MnP-type PdSi [Pnma, orthorhombic], neutral silicon vacancy defect, supercell size: 32 atoms, chemical potential limit: Si-rich by DFT (PBEsol) => formation enthalpy 1.11 eV
tetradymite-type Bi₂Se₂Te, neutral bismuth on the selenium site, 35-atom supercell, elemental reference states by r2SCAN+rVV10 (remark: doubtful: it includes the strain energy of another functional's geometry) => formation enthalpy 1.27 eV
tetragonal TaNb₂C₃ [I4/mmm, tetragonal], neutral carbon vacancy defect (next to 2 Nb and 4 Ta), 30-atom supercell, elemental reference states by DFT (PBEsol) (remark: doubtful: it includes the strain energy of another functional's geometry) => formation enthalpy 0.56 eV
triclinic InAl₄Sb₅ [P1, triclinic], neutral antimony vacancy defect (site 3 of 5), 30-atom supercell, elemental reference states by SevenNet-l3i5 (machine-learned potential) => formation enthalpy 1.79 eV
monoclinic GeSiO₄ [Pc, monoclinic], neutral germanium on the silicon site, 24-atom supercell, elemental reference states by DFT-LDA => formation enthalpy 3.63 eV
rhombohedral Al₈P₇As [R3m, rhombohedral], neutral aluminum vacancy defect (site 4 of 8), 48-atom supercell, elemental reference states by DFT (PBE) => formation enthalpy 5.12 eV
TiSi4C5 [R3m], neutral Si-on-Ti antisite, 40-atom cell, from the pure elements by DFT (PBE) (remark: doubtful: it includes the strain energy of another functional's geometry) => formation enthalpy -0.29 eV
wurtzite GaN [P63mc], neutral Ga interstitial, 36-atom cell, Ga-rich by PET-OMat-S (machine-learned potential) => formation enthalpy 7.30 eV
trigonal Se [P3₁21, trigonal], neutral copper interstitial, 27-atom supercell, elemental reference states by r2SCAN+D3(BJ) (remark: doubtful: it includes the strain energy of another functional's geometry) => formation enthalpy 1.58 eV
fluorite CaF₂, neutral fluorine vacancy defect, supercell size: 48 atoms, chemical potential limit: F-rich by DFT (PBEsol) => formation enthalpy 6.63 eV
tetragonal Hf₂GeSiO₈ [I-4, tetragonal], neutral oxygen vacancy defect (next to 1 Ge), 24-atom supercell, elemental reference states by DFT (PBEsol) (remark: doubtful: it includes the strain energy of another functional's geometry) => formation enthalpy 4.17 eV
inverse spinel Cd₂SnO₄ [Imma, orthorhombic], neutral cadmium vacancy defect (6-fold site), 28-atom supercell, elemental reference states by MACE-MPA-0 (machine-learned potential) => formation enthalpy 4.70 eV
orthorhombic PtPdSi [Amm2, orthorhombic], neutral palladium on the platinum site (4-fold site), 36-atom supercell, elemental reference states by DFT (PBEsol) => formation enthalpy -0.03 eV
monoclinic As₂Sb₂SeTe₅ [Cm, monoclinic], neutral arsenic self-interstitial, 30-atom supercell, elemental reference states by PET-MAD-S 1.6 (machine-learned potential) => formation enthalpy 1.14 eV
cubic Ni₂Zn₃Si [Fd-3m, cubic], neutral nitrogen interstitial, 24-atom supercell, elemental reference states by DFT (PBE) => formation enthalpy 2.19 eV
orthorhombic Ga₄PAs₃ [Pmm2, orthorhombic], neutral arsenic vacancy defect (site 2 of 2), 32-atom supercell, elemental reference states by r2SCAN meta-GGA (remark: doubtful: it includes the strain energy of another functional's geometry) => formation enthalpy 3.87 eV